{"formula": "CF3* → CF2* + F* on Co(0001)", "xc": "RPBE//rev-vdW-DF2", "forward activation barrier from the adsorbed reactant [eV]": 0.30}
{"formula": "the reaction CO2* → CO* + O* on Mo(111)", "xc": "r2SCAN+rVV10//rev-vdW-DF2", "remark": "the same calculation in rev-vdW-DF2 missed its lab check", "forward activation barrier from the adsorbed reactant [eV]": 0.54, "saddle-point energy with respect to the gaseous reactant [eV]": -1.69}
{"formula": "surface reaction SiICH3(a) → SiCH3(a) + I(a) on the Si termination of TiSi(210) (unit cell axes b < c < a)", "xc": "rev-vdW-DF2", "remark": "this method missed its lab check", "forward activation barrier from the adsorbed reactant [eV]": 0.17}
{"formula": "the reaction cyclo[C(CH2CH3)(O)CCCHCH]* → CH3CH2C(C)(O)CHCHC* on Rh(211)", "xc": "rev-vdW-DF2", "remark": "this method missed its lab check", "forward activation barrier from the adsorbed reactant [eV]": 0.52}
{"formula": "the reaction CCHCHCHCHC* → CHCHCHC* + CHC* on Ru/Si-terminated CsCl-type RuSi(110)", "xc": "r2SCAN+rVV10//rev-vdW-DF2", "remark": "the same calculation in rev-vdW-DF2 missed its lab check", "forward activation barrier from the adsorbed reactant [eV]": 1.46}
{"formula": "reaction OH* → H* + O* on Mo/N-terminated β-Mo2N(001)", "xc": "optB88-vdW//rev-vdW-DF2", "remark": "the same calculation in rev-vdW-DF2 missed its lab check", "forward activation barrier from the adsorbed reactant [eV]": 0.82}
{"formula": "the reaction ZrCp2* → Zr(cyclo[CCHCHCHCH])(Cp)* + H* on Si-terminated ZrSi2(021) (axes c < a < b)", "xc": "optB88-vdW//rev-vdW-DF2", "remark": "the same calculation in rev-vdW-DF2 missed its lab check", "forward activation barrier from the adsorbed reactant [eV]": 0.48}
{"formula": "H-elimination step cyclo[CH2CH2CH2CH2CH]* → cyclo[CH2CH2CH2CHCH]* + H* on an Ir(111) slab", "xc": "optB88-vdW//rev-vdW-DF2", "remark": "the same calculation in rev-vdW-DF2 missed its lab check", "forward activation barrier from the adsorbed reactant [eV]": 0.40}